First-principles data

| crystal | space group | system | theory | surface energy [J/m²] |
|---|---|---|---|---|
| CuH₂ | P4₂/mnm, tetragonal | (100) facet, 10.4 Å film | PET-MAD-S 1.6 (machine-learned potential) | 0.30 |